ZrSSe (space group Pmn2$_1$, #31), two-dimensional crystal, 5 layers
functional: rVV10
remark: doubtful
electron affinity (EA): 5.3 eV

ordered GaSe$_{0.75}$S$_{0.25}$ (space group Cm, #8), two-dimensional crystal, 1 layer
functional: PBEsol+D3
remark: doubtful
electron affinity (EA): 3.9 eV

orthorhombic perovskite cadmium metastannate (100) surface, 8.4 Å film
functional: DFT-r2SCAN
electron affinity (EA): 5.2 eV

Fe$_2$PVO$_7$, (010) thin film, about 8 Å thick ({11-20} on the underlying hexagonal axes)
functional: DFT-r2SCAN
electron affinity (EA): 4.7 eV

HfSn2S3Se3, neutral Sn-on-Se antisite (next to 2 Hf and 1 Sn) in a sheet, 27-atom cell
functional: DFT-r2SCAN
remark: doubtful
electron affinity (EA): 5.3 eV

FePb$_2$C$_6$N$_6$ (space group P$\bar{3}$, #147), two-dimensional crystal, 1 layer
functional: HISS
electron affinity (EA): 0.7 eV

KSr$_2$RuO$_5$ (010) surface (space group Immm, #71), 6.1 Å film
functional: DFT-r2SCAN
remark: not the ground state
electron affinity (EA): 3.4 eV

NaCrF6 (space group Fm-3m), (001) surface, 12.2 Å film
functional: DFT-HSE06
remark: doubtful
electron affinity (EA): 7.8 eV

SrI$_2$ (strontium iodide) (space group R$\bar{3}$m, #166), two-dimensional crystal, 1 layer
functional: r2SCAN+D4
electron affinity (EA): 2.4 eV

LiAlP2S6 (space group C2/c), sheet, 2 layers
functional: r2SCAN+D3(BJ)
electron affinity (EA): 3.5 eV

PbI2, sheet
functional: HISS
electron affinity (EA): 3.8 eV

ZrSe$_2$I$_2$, arsenic substituting for selenium ($\mathrm{As_{Se}}$) (site 1 of 2) in a sheet, 1 in 12
functional: WC
electron affinity (EA): 5.0 eV

Rb2ZrBr6, (111) film, about 12 Å thick (on the ordered crystal's own axes)
functional: DFT-r2SCAN
electron affinity (EA): 3.4 eV

AgCuIn2S4 (space group I-42m), (100) surface, 14.1 Å film
functional: DFT-PBEsol
electron affinity (EA): 5.5 eV

Ba$_2$NH (barium nitride hydride) (space group P$\bar{3}$m1, #164), (11$\bar{2}$0) surface plane, 7.7 Å film
functional: MS1
electron affinity (EA): 0.9 eV

NaO (sodium peroxide) (space group P6$_3$/mmc, #194), (11$\bar{2}$0) surface plane, 7.4 Å film
functional: r2SCAN+D4
electron affinity (EA): 0.8 eV

PbHfO$_3$ (lead hafnate) (space group C2/m, #12), (110) surface plane, 3.7 Å film
functional: rev-vdW-DF2
electron affinity (EA): 2.3 eV

ordered Sn$_{0.5}$Ge$_{0.25}$Si$_{0.25}$ (010) surface (space group P2$_1$/m, #11), 8.6 Å film, hydrogen-capped
functional: WC
electron affinity (EA): 3.4 eV

CaS2O6 (space group R3), sheet, 2 layers
functional: HISS
electron affinity (EA): 1.8 eV

Ag$_3$BrI$_2$ (100) surface (space group Imm2, #44), 11.3 Å film
functional: HSEsol
electron affinity (EA): 4.1 eV

CaAl$_2$Te$_4$, (100) thin film, about 12 Å thick (on the ordered crystal's own axes)
functional: DFT-HSE06
electron affinity (EA): 3.7 eV

Mg2Cd2HgTe5 (space group Imm2), (100) surface, 9.2 Å film
functional: DFT-HSE06
electron affinity (EA): 3.5 eV

CdSnGe$_2$O$_6$ (010) surface (space group C2/c, #15), 10.0 Å film
functional: BLYP
electron affinity (EA): 3.8 eV

Cs$_3$BAs$_2$ (110) surface (space group C2/c, #15), 20.2 Å film
functional: DFT (LDA)
electron affinity (EA): 1.6 eV

Ba$_2$GeO$_2$Te$_2$ (110) surface (space group P2$_1$/m, #11), 9.3 Å film
functional: DFT-PBEsol
electron affinity (EA): 2.3 eV

CaTlBr$_3$ (space group P2$_1$/m, #11), two-dimensional crystal, 1 layer
functional: DFT (LDA)
electron affinity (EA): 2.9 eV

ScInSe$_2$ (11$\bar{2}$0) surface (space group R3m, #160), 9.6 Å film
functional: DFT-r2SCAN
electron affinity (EA): 3.7 eV

NaCd4P3 (space group R-3m), (11-20) surface, 10.8 Å film
functional: TM
electron affinity (EA): 4.4 eV

NaLi$_4$NBr$_2$ (11$\bar{2}$0) surface (space group R$\bar{3}$m, #166), 5.7 Å film
functional: HSE12s
electron affinity (EA): 1.6 eV

InGa$_3$N$_3$As (010) surface (space group Cm, #8), 5.2 Å film
functional: DFT-PBEsol
electron affinity (EA): 4.7 eV

CsLiPbSe$_2$ (110) surface (space group C2/m, #12), 8.6 Å film
functional: DFT-PBEsol
electron affinity (EA): 2.0 eV

BaCaCdAs2 (space group Cmc21), (110) surface, 8.6 Å film
functional: DFT-PBEsol
electron affinity (EA): 2.2 eV